First-principles data

Within PBEsol on HSE06 geometries, Ga_{Zr}-Nb_{Zr} in monoclinic O2Zr (#14) (charge -1, spin 1/2, about C1 symmetry, nucleus: Zr with 7 O at 2.06 to 2.27 Å, 3.43 Å from the atom with the most spin) (remark: hardly checked against measurements for such a metal; the isotropic part is numerically unsure by about 3 MHz; the isotropic part lacks core polarization) is found to have an isotropic hyperfine parameter a for zirconium-91 of -12.5 MHz.